Simulation summary

Task: estimate the DFT-r2SCAN result for interstitial H in amorphous In-Ga-Zn oxide (In:Ga:Zn = 2:2:1) (168-atom sample no. 1) (remark: a learned potential made the glass; the activation energy is too high, to judge by measurements).
Answer: E_m (long-range, from the deepest site), q = +1 1.34 eV